DFT results

Crystal, Symmetry, System, Functional, Remark, Result
BaCaV2O7, Pnma, -, DFT (r2SCAN), -, bulk over shear modulus 2.35; longitudinal sound speed 4.70 km/s; transverse sound speed 2.45 km/s; mean sound speed 2.74 km/s; Debye temperature 330 K; minimum lattice thermal conductivity 0.87 W/(m K)
NdYCu2O4, P-3m1, -, r²SCAN shifted to the HSE06 gap, 4f levels left out, onset of direct absorption at 1 per μm 3.95 eV; computed onset above band gap 0.10 eV; onset of direct absorption at 10 per μm 4.01 eV; direct absorption at 589 nm 0.00 per μm; efficiency of an ideal solar cell 0.5 μm thick by direct absorption 0.0 %
K2LiMnP2, "Ibam, No. 72", -, DFT (r2SCAN), -, site moments (Mn) 3.70 μB; site moments (P) -0.08 μB
ZrNiAl-type AlPdTb, -, -, DFT (r2SCAN), -, elastic constant (C11) 136 GPa; elastic constant (C12) 69.7 GPa; elastic constant (C13) 91.7 GPa; elastic constant (C33) 141 GPa; elastic constant (C44) 50.1 GPa
Ir2ZnSn, I4/mmm, 119Sn Mössbauer spectrum, DFT (r2SCAN), -, isomer shift against CaSnO3 or SnO2 (Sn) 0.99 mm/s; quadrupole splitting (Sn) 0.35 mm/s; field gradient Vzz (Sn) -4.26 ×10²¹ V/m²; field gradient's asymmetry (Sn) 0.00
Ag8Al3Ga2, "C2/m, No. 12", -, DFT (r2SCAN), -, "electrons per atom (filled shells, Ag 4d) 9.8; band centre from the Fermi level (filled shells, Ag 4d) -5.32 eV; electrons per atom (filled shells, Ga 4s) 1.3; band centre from the Fermi level (filled shells, Ga 4s) -6.89 eV; electrons per atom (filled shells, Ga 4p) 2.6; band centre from the Fermi level (filled shells, Ga 4p) -3.46 eV"
MnPt9Y2, "P4/mmm, No. 123", -, DFT (r2SCAN), -, nearest neighbours (Mn–Pt) 2.76 Å; nearest neighbours (Pt–Pt) 2.76 Å; nearest neighbours (Y–Pt) 2.86 Å
MgSe4Sn2, "C2/m, No. 12", -, r²SCAN+rVV10, -, shear modulus 25.5 GPa; Young's modulus 64.0 GPa; Poisson ratio 0.26; density 5.48 g/cm³; hydrostatic bulk modulus 43.5 GPa; universal anisotropy index 0.51
Ge6Ho4Rh7, "Im-3m, No. 229", -, DFT (r2SCAN), -, mean Bader basin volume (Ho) 14.5 Å³; mean Bader basin volume (Rh) 18.2 Å³; mean Bader basin volume (Ge) 17.0 Å³
Li3CuB3O7, P-1, -, DFT (r2SCAN), -, energy above hull 30 meV/atom; cohesive energy 5.64 eV/atom; density 2.81 g/cm³
CuLa2Pd3Sb4, "P-4m2, No. 115", -, DFT (r2SCAN), -, mean Bader charge (La) 1.60 e; mean Bader charge (Pd) -0.76 e; mean Bader charge (Cu) -0.11 e; mean Bader charge (Sb) -0.21 e
Al4BaCo, "Pmma, No. 51", -, DFT (r2SCAN), -, unscreened plasma energy of free electrons 3.11 eV; least unscreened plasma energy over polarisations 2.61 eV; lowest plasmon 12.44 eV; sunlight absorbed by an opaque piece 48 %; daylight through a 10 nm film 23 %; width of hyperbolic range 0.00 eV